| Crystal | Space group | System | measured | Functional | Formation energy [eV per atom] |
|---|---|---|---|---|---|
| SnCr₁₂Ba₁₇S₃₆ | P1 | - | - | HSE | -1.66 |
| Y3AgGa3 | C2/m | - | - | r²SCAN | -0.66 |
| Co2Al9 | P21/c | - | formation enthalpy -330 kJ/mol | r²SCAN | -0.28 |
| scandium tellurate | P321 | - | - | r2SCAN+D4 | -2.76 |
| GaSc₄Te | P4/nmm | - | - | r2SCAN+rVV10 | -0.71 |
| NiY₁₅Se₁₆S₁₆ | P1 | - | - | r²SCAN | -1.82 |
| V2Si2O7 | P-1 | - | - | r2SCAN+U | -2.81 |
| Ga₃Nb₁₂Sb | Pmmm | - | - | r²SCAN | -0.26 |
| AuNi₂Er₂ | Cmmm | spin polarisation off | - | r²SCAN | -0.65 |
| IrNi₃Ge₄ | Pm | - | - | r²SCAN | -0.29 |
| InPt | C2/m | - | - | revTPSS | -0.48 |
| Sn11RuO24 | Pmmm | - | - | HSEsol | -1.72 |